First-principles data

Ti5Zr (#65) by r²SCAN → mean Bader basin volume (Zr) 22.9 Å³, mean Bader basin volume (Ti) 17.3 Å³
Ga2Ge4Ir4Sr (#121) by r²SCAN → mean Bader basin volume (Sr) 17.2 Å³, mean Bader basin volume (Ir) 21.3 Å³, mean Bader basin volume (Ga) 15.4 Å³, mean Bader basin volume (Ge) 16.6 Å³
Pd6InSb2 (P-62m) by r²SCAN → mean Bader basin volume (Pd) 17.3 Å³, mean Bader basin volume (In) 15.2 Å³, mean Bader basin volume (Sb) 17.9 Å³
Mg4PdAg2Au (R-3m) by r²SCAN → mean Bader basin volume (Mg) 5.9 Å³, mean Bader basin volume (Pd) 29.4 Å³, mean Bader basin volume (Ag) 26.3 Å³, mean Bader basin volume (Au) 32.5 Å³
Br6Cd2HgIn2 (#10) by r2SCAN+rVV10 → mean Bader basin volume (Hg) 32.1 Å³, mean Bader basin volume (Cd) 17.2 Å³, mean Bader basin volume (In) 26.1 Å³, mean Bader basin volume (Br) 33.4 Å³
O4Pt3Tl (#225) by r²SCAN → mean Bader basin volume (Tl) 20.8 Å³, mean Bader basin volume (Pt) 18.2 Å³, mean Bader basin volume (O) 9.5 Å³
Sc3IrIn2Al3 (P-62m) by r²SCAN → mean Bader basin volume (Sc) 12.3 Å³, mean Bader basin volume (Ir) 37.7 Å³, mean Bader basin volume (In) 33.7 Å³, mean Bader basin volume (Al) 11.2 Å³
CaRh4Bi12 (Im-3) by r2SCAN+rVV10 → mean Bader basin volume (Ca) 16.8 Å³, mean Bader basin volume (Rh) 20.4 Å³, mean Bader basin volume (Bi) 30.1 Å³
InTa7O19 (P-6c2) by r²SCAN → mean Bader basin volume (In) 13.6 Å³, mean Bader basin volume (Ta) 8.9 Å³, mean Bader basin volume (O) 13.1 Å³
InSbTe3 (#62) by r2SCAN+rVV10 → mean Bader basin volume (In) 22.7 Å³, mean Bader basin volume (Sb) 29.3 Å³, mean Bader basin volume (Te) 40.8 Å³
BiCu2Pd8 (#12) by r²SCAN → mean Bader basin volume (Pd) 15.7 Å³, mean Bader basin volume (Cu) 11.5 Å³, mean Bader basin volume (Bi) 17.8 Å³
Ni4RhTi (#216) by r²SCAN → mean Bader basin volume (Ti) 9.4 Å³, mean Bader basin volume (Ni) 11.2 Å³, mean Bader basin volume (Rh) 16.7 Å³
LaRuSc2 (#123) by r²SCAN → mean Bader basin volume (La) 36.5 Å³, mean Bader basin volume (Sc) 14.1 Å³, mean Bader basin volume (Ru) 30.1 Å³
Cu6P5Sr3 (#59) by r²SCAN → mean Bader basin volume (Sr) 17.2 Å³, mean Bader basin volume (Cu) 13.4 Å³, mean Bader basin volume (P) 22.0 Å³
Na2S2O8 (P-1) by r²SCAN → mean Bader basin volume (Na) 8.9 Å³, mean Bader basin volume (S) 3.6 Å³, mean Bader basin volume (O) 16.0 Å³
YTiCo (P4/nmm) by r²SCAN → mean Bader basin volume (Y) 18.0 Å³, mean Bader basin volume (Ti) 12.1 Å³, mean Bader basin volume (Co) 26.5 Å³
Cr4K3O16P (#9) by r²SCAN → mean Bader basin volume (K) 20.0 Å³, mean Bader basin volume (Cr) 7.4 Å³, mean Bader basin volume (P) 2.7 Å³, mean Bader basin volume (O) 18.1 Å³
Ag2Cl6Hg (#14) by r2SCAN+rVV10 → mean Bader basin volume (Ag) 16.6 Å³, mean Bader basin volume (Hg) 20.5 Å³, mean Bader basin volume (Cl) 27.6 Å³
Ni4Al (I4/m) by r²SCAN → mean Bader basin volume (Ni) 12.4 Å³, mean Bader basin volume (Al) 5.0 Å³
AcBrH2O2 (#11) by r²SCAN → mean Bader basin volume (Ac) 21.8 Å³, mean Bader basin volume (O) 15.0 Å³, mean Bader basin volume (H) 2.8 Å³, mean Bader basin volume (Br) 35.4 Å³
AlCm3S6 (#36) by r²SCAN → mean Bader basin volume (Al) 5.3 Å³, mean Bader basin volume (Cm) 19.7 Å³, mean Bader basin volume (S) 29.3 Å³
CCo2Nb4 (#227) by r²SCAN → mean Bader basin volume (Nb) 14.6 Å³, mean Bader basin volume (Co) 14.9 Å³, mean Bader basin volume (C) 11.3 Å³
Ga9Ni13 (#12) by r²SCAN → mean Bader basin volume (Ni) 11.7 Å³, mean Bader basin volume (Ga) 12.3 Å³
Ag3Ca4Pt (#6) by r²SCAN → mean Bader basin volume (Ca) 15.5 Å³, mean Bader basin volume (Pt) 38.2 Å³, mean Bader basin volume (Ag) 34.7 Å³